DFT results

When ZnInAlS4 [I-4] is calculated with r²SCAN, the computed minimum direct band gap is 2.820 eV.
When tetragonal RbAlF4 [P4/mmm, no. 123] is calculated with BEEF-vdW, the computed minimum direct band gap is 7.415 eV.
We ran RS-DDH on triclinic Te2O3F2 [P-1, no. 2] (+2% biaxial strain in the (001) plane) and found that its computed minimum direct band gap is 5.665 eV.
When cubic ZrRhAs [F-43m, no. 216] is calculated with DD-r²SCANH, the computed minimum direct band gap is 1.985 eV.
We ran HISS on B2AsN [P-4m2] and found that its computed minimum direct band gap is 1.223 eV.
We ran GW (G0W0 from HSE06) on GaAlS2Se [Cm] (+1.2% uniaxial strain along [010]) and found that its computed minimum direct band gap is 3.672 eV.
When Pb2O3 [P21/c] (at 4 GPa) is calculated with HSE, the computed minimum direct band gap is 2.192 eV.
We ran LDA on monoclinic Sn7GeAs8Se8 [P2, no. 3] (at 2 GPa) and found that its computed minimum direct band gap is 1.089 eV.
We ran HSE on tetragonal K2PtF4Cl2 [I4/mmm, no. 139] and found that its computed minimum direct band gap is 3.449 eV.
When monoclinic RbTlPdF3Br [Pm, no. 6] is calculated with HSE, the computed minimum direct band gap is 2.945 eV.
When rhombohedral PbBi2HfO6 [R3, no. 146] is calculated with AM05, the computed minimum direct band gap is 2.580 eV.
When K2TaNbO6 [Imm2] is calculated with HSE, the computed minimum direct band gap is 3.421 eV.
When rhombohedral Cd4ZnSTe4 [R3m, no. 160] (-0.5% biaxial strain in the (11-20) plane) is calculated with r²SCAN0, the computed minimum direct band gap is 2.076 eV, the ΔE vs. the undeformed cell is 0.396 meV/atom and the direction-averaged in-plane stress σip (positive for tension) is -0.403 GPa.
When orthorhombic ZrGeO4 [Cmmm, no. 65] is calculated with LDA, the computed minimum direct band gap is 1.424 eV.
When monoclinic KO [C2/m, no. 12] is calculated with HISS, the computed minimum direct band gap is 4.615 eV.
We ran HISS on trigonal Mg2CdZn3Se6 [P3m1, no. 156] and found that its computed minimum direct band gap is 2.727 eV.